Simulation summary

Within rev-vdW-DF2, TiAuIn2 (P4/mmm) is found to have a D(E) averaged from about 0.2 eV below to about 0.2 eV above E_F of 0.567 states/eV per atom and a ⟨v_F⟩ of 4.250 10⁵ m/s. Within DFT-PBEsol, NiAlGa (Amm2) is found to have a D(E) averaged from about 0.2 eV below to about 0.2 eV above E_F of 0.391 states/eV per atom. L12 TiCo3 (Pm-3m) was studied in WC, where its D(E) averaged from about 0.2 eV below to about 0.2 eV above E_F equals 1.224 states/eV per atom, its ⟨v_F⟩ equals 2.338 10⁵ m/s, its DOS spin polarization near E_F equals -59.94 % and its maximum atom-resolved spin moment equals 1.058 Bohr magnetons. Within DFT-PBEsol, Ti3Mo3Ge2Si (No. 189) (uniaxial strain ε = +2% along [0001]) is found to have a D(E) averaged from about 0.2 eV below to about 0.2 eV above E_F of 0.906 states/eV per atom, an energy difference ΔE with respect to the unstrained lattice of 3.879 meV per atom and an axial stress under uniaxial loading (tensile positive) of 3.908 GPa. Within MS-PBEl, dinickel germanide (Ni2Ge) (No. 194) (biaxially strained by +1% in the (0001) plane) is found to have a D(E) averaged from about 0.2 eV below to about 0.2 eV above E_F of 0.599 states/eV per atom, an energy difference ΔE with respect to the unstrained lattice of 4.384 meV per atom and an average of the two in-plane principal stresses (tension taken as positive) of 4.447 GPa. BaMn2NAs (I4mm) was studied in DFT (LDA), where its D(E) averaged from about 0.2 eV below to about 0.2 eV above E_F equals 0.624 states/eV per atom, its DOS spin polarization near E_F equals -23.71 % and its maximum atom-resolved spin moment equals 1.207 Bohr magnetons. A15 V3Pd was studied in r2SCAN+rVV10, where its D(E) averaged from about 0.2 eV below to about 0.2 eV above E_F equals 1.503 states/eV per atom. ZrCoCuZn (No. 216) was studied in MS-B86bl, where its D(E) averaged from about 0.2 eV below to about 0.2 eV above E_F equals 0.457 states/eV per atom, its ⟨v_F⟩ equals 3.825 10⁵ m/s, its DOS spin polarization near E_F equals 12.60 % and its maximum atom-resolved spin moment equals 1.551 Bohr magnetons.